tetragonal Er-Os-Cu compound Er8Os5Cu3 (space group P4/mmm), neutral Os vacancy by r2SCAN (remark: 4f moments left out) → change in total supercell magnetisation on introducing a vacancy 0.00 μB
monoclinic Tl2CS3 (space group C2/c) by DD-RSH-CAM with spin-orbit coupling → calculated bandgap energy 2.34 eV
PdCrO2 (space group R-3m) by r2SCAN → V/N 11.2 Å³/atom
tetragonal ordered Rh2ZnSn0.5Ge0.5(113) (space group P4/mmm) by r²SCAN+rVV10 → γ_surf 1.73 J/m²
rhombohedral ZnThAsN (space group R-3m) by HSE06 → calculated smallest direct gap 1.00 eV, calculated band gap including spin-orbit coupling 0.76 eV
orthorhombic NiZnGeO4 (space group Imma) by r²SCAN+U → max. atomic moment 1.68 μB, magnetization 0.00 T, energetic preference for ferromagnetism over the lowest-lying alternative ordering -6 meV per magnetic atom
cubic Sc-Mg compound ScMg3(100) (space group Pm-3m) by r2SCAN → γ_surf 0.98 J/m²
hexagonal zirconium molybdenum nitride Zr3Mo2N6(0001) (space group P-6m2) by PET-MAD, on structures that it relaxed and DFT didn't (remark: on (0001), nearest to N) → MLIP activation barrier Ea for H2O dissociation from the gas phase at MLIP-optimized geometries 1.07 eV, ΔE‡(H2O* dissociation, MLIP//MLIP) 1.43 eV, MLIP transition-state energy for H2O dissociation on MLIP-relaxed structures 1.07 eV